InN4Sc3 in #139, +2% [001] uniaxial strain, lateral dimensions fixed by PBEsol → E(ε) − E(0) 4.568 meV/atom, uniaxial tensile stress (negative in compression) 6.396 GPa
Ba2Bi2O2S3 in #12, (100)-plane biaxial strain: -1.5% by CHGNet 0.3.0 (machine-learned potential) → E(ε) − E(0) 0.842 meV/atom, mean in-plane stress σ_∥ (positive = tensile) -0.344 GPa
CdI2-type germanium(II) iodide in #164, (0001)-plane biaxial strain: +1.5% by r2SCAN+rVV10 → E(ε) − E(0) 2.470 meV/atom, mean in-plane stress σ_∥ (positive = tensile) 0.724 GPa
6H-SiC in P63mc, +2% biaxial strain in the (11-20) plane by SevenNet-0 (machine-learned potential) → E(ε) − E(0) 10.90 meV/atom, mean in-plane stress σ_∥ (positive = tensile) 8.205 GPa
FeGa5Hf in #123, ε_[100] = -3.6%, uniaxial by PET-OMAD-S (machine-learned potential) → E(ε) − E(0) 10.30 meV/atom, uniaxial tensile stress (negative in compression) -6.163 GPa
La6MoO12 in #148, +1.5% biaxial strain parallel to (10-10), zero out-of-plane strain by PBEsol → E(ε) − E(0) 6.205 meV/atom, mean in-plane stress σ_∥ (positive = tensile) 4.077 GPa
Li2O4PTl in #121, ε_[100] = -1%, uniaxial by LDA+SOC → E(ε) − E(0) 0.203 meV/atom, uniaxial tensile stress (negative in compression) -0.553 GPa
AlRu3Ti2 in #123, (001)-plane biaxial strain: +1.2% by MS-B86bl → E(ε) − E(0) 4.875 meV/atom, mean in-plane stress σ_∥ (positive = tensile) 5.225 GPa
hexagonal yttrium sesquioxide in #164, +2.25% [1-100] uniaxial strain, lateral dimensions fixed by r2SCAN → E(ε) − E(0) 5.162 meV/atom, uniaxial tensile stress (negative in compression) 5.598 GPa
B4PAsSb2 in R3m, +1% uniaxial strain along [11-20], other dimensions held by PET-OMAD-S+D3(BJ) (machine-learned potential) → E(ε) − E(0) 1.165 meV/atom, uniaxial tensile stress (negative in compression) 2.438 GPa
chalcopyrite silver aluminium diselenide, ε_[100] = +1%, uniaxial by PET-OMAD-S (machine-learned potential) → E(ε) − E(0) 0.216 meV/atom, uniaxial tensile stress (negative in compression) 0.300 GPa
SeTe2 in #160, (0001)-plane biaxial strain: +1.2% by r2SCAN+D3(BJ) → E(ε) − E(0) 2.054 meV/atom, mean in-plane stress σ_∥ (positive = tensile) 0.891 GPa
Ni4Sb4Ti2Zr in #121, shear strain of +3% between the [100] and [001] directions by r2SCAN → E(ε) − E(0) 3.499 meV/atom, shear component of the stress tensor 1.976 GPa
B1 baria, (001)-plane biaxial strain: +1.2% by r2SCAN+D4 → E(ε) − E(0) 2.354 meV/atom, mean in-plane stress σ_∥ (positive = tensile) 1.663 GPa
Ba4S2SeTe in #47, ε_[001] = +1%, uniaxial by N12 → E(ε) − E(0) 0.468 meV/atom, uniaxial tensile stress (negative in compression) 0.483 GPa
Al3NPAs in Imm2, -0.5% uniaxial strain along [010] by PBEsol → E(ε) − E(0) 0.180 meV/atom, uniaxial tensile stress (negative in compression) -0.688 GPa
CGe2Si3 in #119, ε_[110] = -2.4%, uniaxial by HSE06 → E(ε) − E(0) 4.644 meV/atom, uniaxial tensile stress (negative in compression) -3.577 GPa
wurtz-stannite Ag2CdS4Si, shear strain of +2.4% between the [010] and [100] directions by PET-OMAD-S (machine-learned potential) → E(ε) − E(0) 0.558 meV/atom, shear component of the stress tensor 0.361 GPa
O8TiZn6 in #225, ε_[111] = -1.5%, uniaxial by rigid-ion Morse (force field) → E(ε) − E(0) 1.845 meV/atom, uniaxial tensile stress (negative in compression) -3.963 GPa
HfPtSe6Zr in #156, shear strain of +1.12% between the [11-20] and [1-100] directions by HSE06+D3(BJ) → E(ε) − E(0) 0.514 meV/atom, shear component of the stress tensor 0.639 GPa
Au2BaO4 in #88, ε_[001] = +2.4%, uniaxial by PET-OMAD-S+D3(BJ) (machine-learned potential) → E(ε) − E(0) 4.036 meV/atom, uniaxial tensile stress (negative in compression) 3.814 GPa
CdHgS3SeZn2 in #6, (001)-plane biaxial strain: -1.2% by r2SCAN → E(ε) − E(0) 2.052 meV/atom, mean in-plane stress σ_∥ (positive = tensile) -1.187 GPa
InS2Ta in #187, ε_[0001] = +1.2%, uniaxial by PET-OMAD-S (machine-learned potential) → E(ε) − E(0) 1.173 meV/atom, uniaxial tensile stress (negative in compression) 1.499 GPa
Na2Li2SnO4 in C2/m, +3% uniaxial strain along [100], other dimensions held by r2SCAN → E(ε) − E(0) 4.185 meV/atom, uniaxial tensile stress (negative in compression) 3.709 GPa
AsIn4PSb2 in #82, ε_[001] = +1%, uniaxial by PBEsol → E(ε) − E(0) 0.406 meV/atom, uniaxial tensile stress (negative in compression) 0.416 GPa
alpha-MgCl2 in R-3m, +5.4% shear strain between [1-100] and [11-20] by r2SCAN+D3(BJ) → E(ε) − E(0) 5.842 meV/atom, shear component of the stress tensor 1.568 GPa
CrCo2Al in Fm-3m, +2% biaxial strain in the (001) plane by PET-OMat-S (machine-learned potential) → E(ε) − E(0) 7.125 meV/atom, mean in-plane stress σ_∥ (positive = tensile) 5.015 GPa
ClO2Rb in #63, shear strain of +1.8% between the [001] and [100] directions by r2SCAN → E(ε) − E(0) 0.115 meV/atom, shear component of the stress tensor 0.099 GPa
AsBeCs2PRb2 in #160, (0001)-plane biaxial strain: +0.75% by PBEsol → E(ε) − E(0) 0.441 meV/atom, mean in-plane stress σ_∥ (positive = tensile) 0.244 GPa
GaAl6P4As3 in R3m, -2% biaxial strain in the (11-20) plane by GFN1-xTB (tight binding) → E(ε) − E(0) 7.337 meV/atom, mean in-plane stress σ_∥ (positive = tensile) -2.740 GPa
CdMg3Te4 in #215, ε_[111] = -1%, uniaxial by PET-MAD-S 1.6 (machine-learned potential) → E(ε) − E(0) 0.447 meV/atom, uniaxial tensile stress (negative in compression) -0.442 GPa
zinc-blende beryllium monosulfide in #216, (111)-plane biaxial strain: +1% by WC → E(ε) − E(0) 1.803 meV/atom, mean in-plane stress σ_∥ (positive = tensile) 2.227 GPa